First-principles data

Q: What does HSE06 give for germanium on the aluminum site paired with a vacant aluminum site in AlN (aluminium nitride) (charge 0, spin 1, about C1 symmetry, nucleus: N with 3 Al at 1.87 Å, 3.47 Å from the atom with the most spin)?
A: The ¹⁴N Fermi contact hyperfine constant is 13.9 MHz, the ¹⁴N anisotropic hyperfine constant b (A∥ = a + 2b) is 17.8 MHz, the e²Qq/h (¹⁴N) is 5.17 MHz, the nuclear quadrupole coupling asymmetry η is 0.01, the net unpaired spin inside the atomic Voronoi polyhedron is 0.776 electrons and the s contribution to the site's PAW-sphere spin magnetisation is 0.020 electrons.

Q: What does PBEsol on HSE06 geometries give for magnesium on the boron site paired with magnesium on the boron site in BN (boron nitride) (space group F-43m) (charge 0, spin 1, about C2v symmetry, nucleus: N with 4 B at 1.54 to 1.58 Å, 2.38 Å from the atom with the most spin, mean of 4 alike) (remark: probably depends on the cell's size; a mean over unlike nuclei or directions)?
A: The ¹⁴N Fermi contact hyperfine constant is 1.10 MHz, the ¹⁴N anisotropic hyperfine constant b (A∥ = a + 2b) is 1.03 MHz, the e²Qq/h (¹⁴N) is 0.39 MHz and the net unpaired spin inside the atomic Voronoi polyhedron is 0.035 electrons.